Simulation summary

crystal	case	theory	remark	QTAIM charge of the reacting O atom at the transition state [e]	QTAIM charge of the reacting H atom at the transition state [e]	QTAIM charge of the reacting Mo atom at the transition state [e]	QTAIM charge of the reacting Cl atom at the transition state [e]
amorphous SiO2 with 4.1 OH per nm²	reaction O-H* + MoOCl4 → O-MoOCl3* + HCl at a full inhibitor layer of bis(dimethylamino)dimethylsilane (bound by SiMe2(NMe2)2 + H* → SiC4H12N* + C2H7N; 2.1 per nm²), less one molecule per cell,, 1.45 nm² cell	r2SCAN+rVV10	one patch of a glass that a learned potential made; the reference layer relaxed to a lower form; the slab has a lower form	-1.43	0.50	2.38	-0.57